Computed values

[RPBE] substitutionally Ge-doped Σ5 (310)[001] symmetric tilt GB in fcc Cu, one Ge atom per 0.20 nm² of boundary, pulled along its normal at 0 K with the lateral lattice held, 40-site bicrystal 3.6 Å across at its narrowest with boundaries 12 Å apart, strain counted from the clean bicrystal's length, tension positive (remark: not fully relaxed): normal stress under 14.25% tensile strain = 7.0 GPa, normal stress under 15% tensile strain = 6.0 GPa
[DFT-r2SCAN] Σ5 (210)[001] symmetric tilt grain boundary in CsCl-type NiAl, pulled along its normal at 0 K with the lateral lattice held, 88-site bicrystal 5.7 Å across at its narrowest with boundaries 14 Å apart, 450 eV cutoff, strain counted from the clean bicrystal's length, tension positive: normal stress under 0% tensile strain = 0.1 GPa, normal stress under 3% tensile strain = 7.4 GPa, normal stress under 6% tensile strain = 12.3 GPa, normal stress under 9% tensile strain = 16.0 GPa, normal stress under 12% tensile strain = 18.4 GPa, normal stress under 12.75% tensile strain = 18.8 GPa